DFT results

At the r²SCAN+rVV10 level, In-doped m-ZrO₂ (P21/c), 6.25 cat% In, with 1.56% compensating O vacancies (clamped to the polar phase's (111) plane at +2% biaxial strain, in its own lowest orientation, one quasi-random Zr30In2O63 cell) shows a mean bond length of In of 2.173 Å.